3C-SiC, zirconium on the silicon site (ZrSi), neutral | r2SCAN + T-matrix and Boltzmann transport (remark: this method missed its lab check; may not be converged in the phonon mesh; rough, as it's largely extrapolated to long waves) | k_L (300 K, defect conc. 1e21 cm⁻³) 76.7 W/m·K